First-principles data

| formula | space group | system | theory | result | observed |
|---|---|---|---|---|---|
| SrCu2SiSe4 | I-42m | - | DFT (PBEsol) | lowest zone-center optical phonon frequency (negative if imaginary) 30.70 1/cm | - |
| Zn5GaSn | P4/mmm | - | hybrid DFT (HSE06) | lowest zone-center optical phonon frequency (negative if imaginary) 35.68 1/cm | - |
| ordered Mg0.75Hg0.25S | No. 65 | [100], [010] shear strain component = +3.6% | HISS | lowest zone-center optical phonon frequency (negative if imaginary) 61.15 1/cm | - |
| ZnSrF4 | No. 88 | - | DFT (r2SCAN) | lowest zone-center optical phonon frequency (negative if imaginary) 65.05 1/cm; mean clamped-ion dielectric constant 2.217; static refractive index n(0) averaged over directions 1.489; signed birefringence (nε − nω) -0.005 | refractive index = 1.455 (at 589 nm) |
| rhombohedral potassium niobate | - | under uniaxial strain of +4.5% in the [11-20] direction | DFT (PBEsol) | lowest zone-center optical phonon frequency (negative if imaginary) 148.2 1/cm; average lattice thermal conductivity at room temperature 7.522 W m⁻¹ K⁻¹; average lattice thermal conductivity of the isotopically pure crystal at room temperature 7.557 W m⁻¹ K⁻¹ | unstrained KNbO3 (orthorhombic, Amm2): thermal conductivity = 4 W/(m K) |
| SnRaLiNaSe4 | No. 82 | under uniaxial strain of +3.6% in the [001] direction, other dimensions fixed | DFT (r2SCAN) | lowest zone-center optical phonon frequency (negative if imaginary) 56.02 1/cm; mean clamped-ion dielectric constant 4.858; static refractive index n(0) averaged over directions 2.204; signed birefringence (nε − nω) -0.002 | - |
| NbVW2 | P4/mmm | - | DFT (PBEsol) | lowest zone-center optical phonon frequency (negative if imaginary) 110.6 1/cm; basal-plane resistivity due to electron-phonon scattering at room temperature 5.525 μΩ cm; c-axis ρe-ph at room temperature 6.047 μΩ cm; electron-phonon interaction constant lambda 0.309; electronic mean free path at room temperature 12.37 nm | - |
| Zn2MgO3 | No. 119 | under 2 GPa pressure | DFT (PBEsol) | lowest zone-center optical phonon frequency (negative if imaginary) 112.8 1/cm; average lattice thermal conductivity at room temperature 31.72 W m⁻¹ K⁻¹; κph(300 K) perpendicular to the c axis 35.15 W m⁻¹ K⁻¹; average lattice thermal conductivity of the isotopically pure crystal at room temperature 34.32 W m⁻¹ K⁻¹ | - |
| V2B3 | No. 63 | - | DFT (PBEsol) | lowest zone-center optical phonon frequency (negative if imaginary) 197.4 1/cm | - |
| Be4RbAs3 | No. 123 | - | GAM | lowest zone-center optical phonon frequency (negative if imaginary) -62.87 1/cm | - |
| Ba4P2ClBr | No. 10 | - | DFT (r2SCAN) | lowest zone-center optical phonon frequency (negative if imaginary) 52.82 1/cm; mean clamped-ion dielectric constant 5.006; static refractive index n(0) averaged over directions 2.237 | - |
| Sc2NiAl | P4/mmm | - | DFT (r2SCAN) | lowest zone-center optical phonon frequency (negative if imaginary) 113.2 1/cm | - |
| Rb2SBr6 | No. 225 | - | DFT (r2SCAN) | lowest zone-center optical phonon frequency (negative if imaginary) 27.95 1/cm; average lattice thermal conductivity at room temperature 0.691 W m⁻¹ K⁻¹; average lattice thermal conductivity of the isotopically pure crystal at room temperature 0.743 W m⁻¹ K⁻¹ | - |
| SnInSb | No. 156 | under uniaxial strain of -0.75% in the [0001] direction | DFT (PBEsol) | lowest zone-center optical phonon frequency (negative if imaginary) 85.88 1/cm | - |
| AgCsTe | No. 187 | - | DFT (PBEsol) | lowest zone-center optical phonon frequency (negative if imaginary) 55.70 1/cm | - |
| PtNi8La2Si | No. 71 | - | SevenNet-0 (machine-learned potential) | lowest zone-center optical phonon frequency (negative if imaginary) 54.17 1/cm | - |
| Te2Se | P63mc | +3% uniaxial strain along [1-100], other dimensions held | HSE06+D3 | lowest zone-center optical phonon frequency (negative if imaginary) 12.61 1/cm | - |
| HgNa2SiTe4 | No. 121 | - | HISS | lowest zone-center optical phonon frequency (negative if imaginary) 30.81 1/cm | - |
| B2NAs | No. 115 | under 7.5 GPa pressure | DFT (r2SCAN) | lowest zone-center optical phonon frequency (negative if imaginary) 329.3 1/cm | - |
| MnZnSn2O6 | R3 | - | HISS | lowest zone-center optical phonon frequency (negative if imaginary) 124.2 1/cm | - |
| CoPdNi2 | R3m | - | DFT (PBEsol) | lowest zone-center optical phonon frequency (negative if imaginary) 81.05 1/cm | - |
| hexagonal zinc telluride | No. 186 | +1% isotropic strain within the (11-20) plane | bond-order (force field) | lowest zone-center optical phonon frequency (negative if imaginary) 56.37 1/cm | - |
| Mn3V2Si | No. 166 | - | DFT (PBEsol) | lowest zone-center optical phonon frequency (negative if imaginary) 139.0 1/cm | - |
| CsAuCdSe2 | Cmme | +1.5% biaxial strain in the (001) plane, other dimensions held | DFT (r2SCAN) | lowest zone-center optical phonon frequency (negative if imaginary) 25.22 1/cm; mean clamped-ion dielectric constant 4.981; static refractive index n(0) averaged over directions 2.232 | - |